Computed values

HSEsol run on InSbSeTe2, ultrathin sheet, ε_biax = +0.5% in plane finished: calculated electronic band gap = 1.1 eV
DFT-LDA run on orthorhombic strontium zirconium trioxide in Pnma, no. 62 (remark: doubtful: it includes the strain energy of another functional's geometry) finished: formation energy per atom = -3.7 eV per atom; vs lab value: formation enthalpy = -1767.3 kJ/mol (298 K)
DFT (PBEsol) run on HfGeSi2O8 in Pm, no. 6 finished: calculated direct band gap = 1.935 eV
LAK run on Ta2Nb3C5 in R-3m, no. 166, at the lattice parameters of Ta2Nb3N5 finished: DOS within ~0.2 eV of EF = 0.335 states/eV per atom